Sr₃Mg₉Zn₂ in Immm, orthorhombic; PBEsol; D(E) averaged from about 0.4 eV below to about 0.4 eV above EF 0.611 states/eV per atom
Cs₂TiClBr₅ in I4mm, tetragonal; PBEsol (remark: doubtful); mh* (harmonic average over directions) 1.168 m₀
wurtzite magnesium sulphide (112̄0), 6.0 Å thick; HSEsol; calculated direct gap Eg,dir 4.226 eV
AuHS in Aem2, orthorhombic, isolated sheet, 2-layer stack; HSE06+D3; electron affinity χ 2.42 eV
CsI₂Br (cesium bromodiiodide) in Pnma, orthorhombic, (001) surface plane, 9.7 Å thick; r2SCAN+SOC (remark: doubtful: it includes the strain energy of another functional's geometry); surface energy γ 0.11 J m-2
CdZn₂S₂Te in P3m1, trigonal; r2SCAN+D3(BJ); ΔEf -0.75 eV per atom
tetragonal Heusler FeRh₂Sn (100), 8.2 Å thick; SOGGA (remark: doubtful); spin polarization P close to the Fermi level -39.25 %
Mo₃Al₈ in C2/m, monoclinic, cadmium atom occupying an aluminum lattice site (site 2 of 4), 1 out of 24; SG4; substitution energy E_sub 1.39 eV
Au₅Ag₂ (110) in C2/c, monoclinic, 9.3 Å thick; EAM (force field); surface energy γ 1.21 J m-2
Sr₂ZnNAs (100) in P2₁/m, monoclinic, 19.5 Å thick; r²SCAN; calculated direct gap Eg,dir 0.857 eV
SrNiCuSi (112̄0) in R3m, rhombohedral, 8.1 Å thick; HSE06; D(E) averaged from about 0.2 eV below to about 0.2 eV above EF 0.399 states/eV per atom
sodalite-type tetracalcium trialuminate, niobium atom occupying a calcium lattice site, 1 out of 8; r²SCAN (remark: doubtful); max. atomic spin moment ms 1.218 Bohr magnetons
UMnO4 in Imma; M05-2X; calculated gap between the highest occupied and lowest unoccupied levels 4.983 eV; max. atomic spin moment ms 4.524 Bohr magnetons
Cs₂MgMnCl₆ in I4/mmm, tetragonal, bromine atom occupying a chlorine lattice site, 1 out of 18; mBEEF; total spin moment per cell 15 Bohr magnetons; max. atomic spin moment ms 4.588 Bohr magnetons
CaMg5Se6 in C2/m, neutral Mg vacancy (site 3 of 3), 36-atom cell; BEEF-vdW (remark: doubtful: the moment doesn't fit the electron count, so bands are partly filled on this k-mesh); total spin moment per cell 0.721 Bohr magnetons; max. atomic spin moment ms 0.068 Bohr magnetons
Ga3Al3P5Sb in P3m1, Si substituting for Al (site 1 of 3), 1 in 9; PET-OMat-S+D3(BJ) (machine-learned potential); substitution energy E_sub 1.48 eV
Ba₃In₂AsP₃ in Cm, monoclinic; SevenNet-0 (machine-learned potential); V/N 31.0 Å^3/atom
1T-niobium ditelluride; rev-vdW-DF2; D(E) averaged from about 0.4 eV below to about 0.4 eV above EF 0.606 states/eV per atom
IrCo in P-3m1, (10-10) surface, 4.6 Å film; HISS; net magnetization 1.54 μB/atom
Nb₆PtAl in Pm3̄, cubic, zinc atom occupying an aluminum lattice site, 1 out of 4; PET-MAD-S 1.6 (machine-learned potential); substitution energy E_sub 0.90 eV
Ag₃AuSe₂ in I4₁32, cubic, lead atom occupying a gold lattice site, 1 out of 4; PET-OMAD-S+D3(BJ) (machine-learned potential); substitution energy E_sub 0.55 eV
HfTi₂MoN₄ in P3̄m1, trigonal, neutral nitrogen vacancy defect (next to 3 Mo and 3 Ti), 32-atom supercell, referenced to the pure elements; rMS-RPBEl (remark: doubtful: it includes the strain energy of another functional's geometry); formation energy 2.69 eV
MgFe₂O₄ (magnesium ferrite) in P2/m, monoclinic, cadmium atom occupying an iron lattice site, 1 out of 8; r²SCAN; total spin moment per cell 4.001 Bohr magnetons; max. atomic spin moment ms 3.850 Bohr magnetons
Au2Zn2In in I4/mmm, neutral Zn-on-In antisite, 25-atom cell, from the pure elements; PET-OMAD-S (machine-learned potential); formation energy 0.27 eV
Mg2RhCoSb2 in C2/c, Bi substituting for Sb, 1 in 8; PBEsol; D(E) averaged from about 0.4 eV below to about 0.4 eV above EF 0.570 states/eV per atom; spin polarization P close to the Fermi level -2.66 %; total spin moment per cell 3.835 Bohr magnetons; max. atomic spin moment ms 0.863 Bohr magnetons
pyrite-type GeN₂ in Pa3̄, cubic, sulfur atom occupying a nitrogen lattice site, 1 out of 16; r²SCAN; substitution energy E_sub 4.27 eV
FePt₂, (101̄0) slab, approx. thickness 13 Å, Mn instead of the outermost Fe; HSE06; E_vac − EF 4.77 eV
Mg₂Y₂Rh₄Sn₃Si in Cm, monoclinic; PET-OMat-S (machine-learned potential); transverse wave speed cT in a polycrystalline solid 2.484 km/s; ΘD (elastic) 306.7 K
Pd₈Au₃, (100) slab, thickness ≈ 8 Å, indexed as {510} in the underlying cubic cell, Ni substituted for the outermost Pd; HSEsol; calculated band gap 0.00 eV
Ge₇S₂SeTe₄ in Cm, monoclinic, neutral sulfur vacancy defect (site 1 of 2), 42-atom supercell, referenced to the pure elements; BEEF-vdW (remark: doubtful: it includes the strain energy of another functional's geometry); formation energy 1.66 eV
V₂Mo₃ (101̄1) in R3̄m, rhombohedral, 10.8 Å thick; PET-OMAD-S (machine-learned potential); surface energy γ 3.28 J m-2
Cu₂ZnSiS₄ (copper zinc silicon sulfide) in Pc, monoclinic, boron atom occupying a silicon lattice site, 1 out of 4; r²SCAN; a-axis lattice constant 6.074 Å; b 6.313 Å; lattice parameter c 9.499 Å; average bond length at the dopant site (4 nearest neighbors) 1.955 Å; relative change in volume per atom -2.386 %